BaAgAu2Zn [I-4m2] was studied in r²SCAN, where its Fermi-level density of states g(EF) in the presence of SOC equals 0.44 per eV per atom. Within r²SCAN, tetragonal SnAlZr₄ [I422] is found to have a Fermi-level density of states g(EF) in the presence of SOC of 0.78 per eV per atom. Within r²SCAN, monoclinic SnPtSc₂ [P2₁/m] is found to have a Fermi-level density of states g(EF) in the presence of SOC of 0.20 per eV per atom. tetragonal InHg₂Zr [P4/mmm] was studied in r²SCAN, where its Fermi-level density of states g(EF) in the presence of SOC equals 0.35 per eV per atom.